Task: estimate the HSE result for Ca2CuNbO6 [P21/c].
Answer: calculated band-gap energy 2.4 eV

Task: estimate the r²SCAN result for the Ca3In2N3(114) surface [I4/mmm, tetragonal].
Answer: work function 3.8 eV

Q: What does r²SCAN give for the Cd4Te3Se(103) surface [I-42m, tetragonal]?
A: The surface energy is 0.4 J m⁻².

Task: estimate the r2SCAN with the RPA's correction result for YNiSi2 [Cmcm, orthorhombic].
Answer: RPA-corrected mean E_vac for a set of vacancies 2.04 eV

Task: estimate the r²SCAN result for the YSc7O12(11-1) surface [C2/c, monoclinic].
Answer: surface energy 1.1 J m⁻²

Q: What does r²SCAN give for Sc3Zr3Ni2 [Cm]?
A: The shear modulus of elasticity is 34 GPa and the modulus of elasticity is 91 GPa.

Task: estimate the r²SCAN result for an isolated Cu solute atom in RhIr8 [I4/mmm, tetragonal].
Answer: Cu solution energy E_sol 0.38 eV, enthalpy of dissolution per Cu atom at saturation 0.38 eV, V(cell with one Cu solute) − V(pristine cell) -2.0 Å3 and heat of solution at saturation minus that from the element 0.00 eV

Task: estimate the r2SCAN+rVV10 result for the BaSr2RhBO2N(001) surface [P4/nmm, tetragonal].
Answer: work function 1.5 eV

Task: estimate the r²SCAN result for Fe4GaPb [Amm2, orthorhombic].
Answer: volume per atom 16 A^3/atom

Q: What does RPBE give for the Cu6Ga2Al(11-21) surface [P-62m, hexagonal] (remark: relaxed again to a volume 9% larger than its try's)?
A: The RPBE-calculated oxygen adsorption energy ΔE_O* is -0.03 eV, the energy of adsorption of CO (GGA-RPBE) is -0.47 eV and the RPBE adsorption energy difference ΔE_O − ΔE_CO is 0.43 eV.

Task: estimate the r2SCAN+U result for Ni2MoO6 [Pbcn, orthorhombic] (element: O).
Answer: O vacancy formation energy E_vac at the surface 0.63 eV

Q: What does r2SCAN+rVV10 give for LaAl3C3 [P6_3/mmc, hexagonal]?
A: The shear modulus of elasticity is 125 GPa and the modulus of elasticity is 294 GPa.